InTi2Se4 [Fd-3m, No. 227] / r2SCAN meta-GGA (remark: the magnetic order is undecided) / site magnetic moment (max.) 1.11 μB / Js 0.19 T / abs((N_↑ − N_↓)/(N_↑ + N_↓)) at EF 72 % / FM stabilisation energy against the most favourable competing order 0.0 meV per magnetic atom